{"formula": "transition state for inward diffusion of N at NiSi(111) with mixed Ni/Si termination", "case": "axes b < a < c, the most weakly bound atom of an adsorbed layer of 5.2 N atoms/nm² (4 per cell), with the others left on the surface, between its most stable site up to 2.15 Å deep and that 2.15 to 4.3 Å deep", "xc": "rev-vdW-DF2", "remark": "the layer reconstructs the surface, and other reconstructions may be lower", "vibrational frequency of N in the fixed host (lower of two modes across the path) [cm⁻¹]": 486, "vibrational frequency of N in the fixed host (higher of two modes across the path) [cm⁻¹]": 724}
{"formula": "N absorbed interstitially just under the (110) surface of Mo", "case": "1.8 N atoms/nm², lowest-energy site within 2.15 Å below the surface", "xc": "rev-vdW-DF2", "vibrational frequency of N in the fixed host (lowest of three modes) [cm⁻¹]": 360, "vibrational frequency of N in the fixed host (middle of three modes) [cm⁻¹]": 394, "vibrational frequency of N in the fixed host (highest of three modes) [cm⁻¹]": 705}